Au2N2C2SO in Pm, No. 6 / optPBE-vdW (remark: without LO-TO splitting) / highest Γ-point phonon frequency 2200 cm^-1
LuSbI6 in C2, No. 5 / RS-DDH / calculated minimum direct band gap 3.603 eV
Sr2NiCuSb2 in P-6m2, No. 187 / MACE-MPA-0 (machine-learned potential) (remark: without LO-TO splitting) / highest Γ-point phonon frequency 175 cm^-1
hcp Sc in P63/mmc / r2SCAN-L / density of electronic states g(E) within roughly 0.4 eV on either side of the Fermi level 1.773 states/eV per atom